Simulation summary

α-cristobalite SiO2(101) with 4.9 single silanols per nm², band of the Si-O stretch of OH bonded to Hf and Si (one mode per cell) at the reacting site after the step O-HfCl3* + NH3 → O-HfCl2(NH2)* + HCl (earlier: HfCl4 binds at O-H and loses Cl as HCl), 1.6 nm² cell by rev-vdW-DF2 (remark: not checked against measurements; the product may have lower forms) => IR intensity per cell with the field normal to the surface 48 km/mol